DFT results

With r2SCAN, we obtain for the (001) facet of NbSiSb [P4/nmm] (top layer Sb, then Nb) a surface energy per unit area of 0.88 J m⁻².
Calculations on Sc_Mg in CuMg2AlSe4 [I-42m] with r²SCAN with HSE06 band edges (remark: further charges may be stable) yield a zero-phonon line for hole capture in charge state 0 of 1.94 eV, a Franck–Condon relaxation energy on hole trapping by the 0 charge state of 0.24 eV, a mean energy of the phonons coupled to hole capture by a centre of charge 0 of 34 meV, a lower limit on the Huang–Rhys factor for hole capture by a center of charge 0 of 7.0, a classical activation energy for non-radiative capture of a hole by the defect with charge 0 of 3.05 eV and a peak photon energy emitted if hole capture by the 0 charge state is radiative of 1.70 eV.
Calculations on B_N in AlN with r²SCAN with HSE06 band edges yield a full width at half maximum of the emission band at 300 K for hole capture at charge -1 of 0.58 eV.
With HSE06, we obtain for migration of the fluorine interstitial in Y2O3 (bixbyite, q=-1) (remark: this method missed its lab check) a migration energy for three-dimensional diffusion of 1.88 eV.
With HSE06, we obtain for the (10-1) facet of Y2SiO5 [P21/c] (top layer O, then 2 O, from the bulk band edges) an ionisation energy of 7.57 eV.
Calculations on the (001) facet of Nb2Pt3 [Immm] (top layer Pt, then Nb) with r2SCAN yield a work function φ of 5.22 eV.
With r²SCAN+rVV10, we obtain for GeVTe3 [R-3] a depth of the monolayer conduction band minimum below the vacuum level of 4.98 eV, a layer height h from lowest to highest nucleus of 3.54 Å, a centre-to-centre layer separation in the crystal of 6.81 Å and a min. interlayer contact length of 3.97 Å.
With r²SCAN with HSE06 band edges, we obtain for H_i in MgTiIrAl [F-43m] a no. of unpaired e⁻ (charge +1) of 0.00 and a no. of unpaired e⁻ (charge 0) of 1.
Calculations on the (101) facet of BaLa2PdO5 [P4/mbm] (top layer La, then 2 O, from the bulk band edges) with HSE06 yield a conduction band minimum below the vacuum level of 0.35 eV.
With HSE06, we obtain for the (110) surface of rock-salt SrS [Fm-3m] (ending in SrS over SrS, from the bulk band edges) a conduction band minimum below the vacuum level of 1.77 eV.
With HSE06, we obtain for F_S in YIn3S6 [P21/m] (site 2e at 0.96 0.25 0.1) (remark: further charges may be stable) a (0/+) thermodynamic transition level above the valence band edge of 1.98 eV and a (0/+) thermodynamic transition level below the conduction band edge of 0.00 eV.
With r²SCAN with HSE06 band edges, we obtain for N_P in SrP3 [C2/m] (site 8j at 0.15 0.25 0.99, in the growth that favours it most) a formation energy (EF = Eg/2) of 1.58 eV.